{"formula": "Zr2NbN3", "sg": "Immm, No. 71", "xc": "MACE-MPA-0 (machine-learned potential)", "E_f [eV atom⁻¹]": -1.5}
{"formula": "Ba2ZnO2Cl2", "sg": "C2/m", "xc": "SevenNet-l3i5 (machine-learned potential)", "E_f [eV atom⁻¹]": -2.3}
{"formula": "fluorite-type barium difluoride", "case": "initially C2/m", "xc": "PBEsol", "E_f [eV atom⁻¹]": -3.9, "lab value": "formation enthalpy -1207.1 kJ/mol (298 K)"}
{"formula": "Rb3RhF6", "sg": "R-3", "xc": "LDA", "E_f [eV atom⁻¹]": -2.5}
{"formula": "Y2IrAgC", "sg": "P4/mmm, No. 123", "xc": "LDA", "E_f [eV atom⁻¹]": -0.6}
{"formula": "HfZrCdAg", "sg": "P4mm", "xc": "optB86b-vdW", "E_f [eV atom⁻¹]": -0.1}
{"formula": "Mg3ZnSe4", "sg": "Cmmm, No. 65", "xc": "LDA", "remark": "doubtful: it includes the strain energy of another functional's geometry", "E_f [eV atom⁻¹]": -1.0}
{"formula": "LiICl2", "sg": "P6_3/mmc, No. 194", "xc": "optB88-vdW", "E_f [eV atom⁻¹]": -1.2}